Calculated properties

r2SCAN+rVV10 predicts that Zn and Ge co-doped wurtzite GaN (8.33% and 8.33% of cation sites, respectively) (cell relaxed to zero stress, single Ga40Zn4Ge4N48 SQS, all units switched together via the layered hexagonal phase) has an average anion displacement relative to the cations of 1.277 Å and an average dynamical charge per anion along the switching path of -2.98 e.